* Ta2PtTe6 (C2/m): r2SCAN+rVV10 electrons per atom (filled shells, Pt 5d) 8.9, band centre from the Fermi level (filled shells, Pt 5d) -3.94 eV, electrons per atom (filled shells, Ta 5d) 4.1, band centre from the Fermi level (filled shells, Ta 5d) -2.26 eV, electrons per atom (filled shells, Te 5s) 1.8, band centre from the Fermi level (filled shells, Te 5s) -11.30 eV
* CuNi$_6$Co (P4/mmm, No. 123): r²SCAN shear modulus 96.3 GPa, Young's modulus 251 GPa, Poisson ratio 0.30, density 9.26 g/cm³, hydrostatic bulk modulus 212 GPa, universal anisotropy index 1.2
* La8SbAs3Te4 (R-3m): r2SCAN+rVV10 permittivity at 633 nm (ε1) 7.9, permittivity at 633 nm (ε2) 2.4
* Sr$_3$Ba$_2$Si$_7$ (P$\bar{6}$2m, No. 189): r²SCAN formation energy -0.50 eV/atom
* Sr$_3$B$_4$H$_{12}$O$_3$ (Cmc2$_1$, No. 36): r²SCAN electrons per atom (filled shells, H 1s) 1.0, band centre from the valence band top (filled shells, H 1s) -3.36 eV, electrons per atom (filled shells, B 2p) 2.4, band centre from the valence band top (filled shells, B 2p) -2.29 eV, electrons per atom (filled shells, O 2p) 5.1, band centre from the valence band top (filled shells, O 2p) -2.03 eV
* Au$_4$Pd$_5$Mo (P4/mmm, No. 123): r²SCAN mean Bader basin volume (Mo) 13.8 Å³, mean Bader basin volume (Pd) 15.3 Å³, mean Bader basin volume (Au) 17.2 Å³
* V$_3$OF$_{11}$ (P2$_1$, No. 4): r2SCAN+U+rVV10 mean electron effective mass 23.00 m_e
* NpCe$_3$Ca$_2$N$_6$ (C2/m, No. 12): r²SCAN volume 15.8 Å³/atom
* LiTl2SbSe4 (I-4): r2SCAN+rVV10 shifted to the HSE06 gap refractive index at 589 nm (across c) 3.61, refractive index at 589 nm (along c) 3.11
* PaSe$_2$O$_6$F (C2/c, No. 15): r²SCAN electrons per atom (filled shells, O 2p) 4.7, band centre from the valence band top (filled shells, O 2p) -2.44 eV, electrons per atom (filled shells, F 2p) 5.4, band centre from the valence band top (filled shells, F 2p) -2.89 eV
* Cu$_2$AgO$_4$ (I4$_1$/a, No. 88): r²SCAN wavelength (dip in reflectance) 670 nm, reflectance (dip in reflectance) 36 %
* CoNbZr (Fddd, No. 70): r²SCAN nearest neighbours (Co–Co) 2.56 Å, nearest neighbours (Nb–Co) 2.60 Å, nearest neighbours (Zr–Co) 2.68 Å